Compound	Symmetry	Case	Method	Remark	Result
SiAs2O7	P63/m	-	PBEsol	-	mh* (harmonic average over directions) 2.872 mₑ
strontium metaniobate	P4/mmm, no. 123	+2.25% (001) biaxial strain, out-of-plane dimension fixed	r²SCAN	doubtful	mh* (harmonic average over directions) 1.512 mₑ
rock salt magnesium oxide	-	-	WC	-	mh* (harmonic average over directions) 0.849 mₑ
In2GaAlO6	R3, no. 146	biaxially strained by +1.6% in the (0001) plane	WC	doubtful	mh* (harmonic average over directions) 2.113 mₑ
Ba2LuNbO6	P4/mmm, no. 123	6 GPa	PBE	doubtful: the gap is so narrow that the bands may be inverted	mh* (harmonic average over directions) 0.682 mₑ
GeSiO4	C2221	+2% uniaxial strain along [001]	PBE	-	mh* (harmonic average over directions) 2.588 mₑ
Sn2As2O7	P21/c	-	mBJ	doubtful	mh* (harmonic average over directions) 2.093 mₑ
SnGeO4	P321, no. 150	0.5 GPa	SCAN	-	mh* (harmonic average over directions) 1.460 mₑ
ScGaN2	P-4m2	+3% uniaxial strain along [100]	PBEsol	-	mh* (harmonic average over directions) 1.323 mₑ; strain energy 6.250 meV/atom; longitudinal stress in uniaxial tension (+) or compression (−) 5.116 GPa
SnSiO4	P21	-	LDA	doubtful	mh* (harmonic average over directions) 4.841 mₑ
AlB3N4	Pm, no. 6	-	GFN1-xTB (tight binding)	doubtful	mh* (harmonic average over directions) 1.308 mₑ
HScO2	Pa-3, no. 205	-	PBE	-	mh* (harmonic average over directions) 0.953 mₑ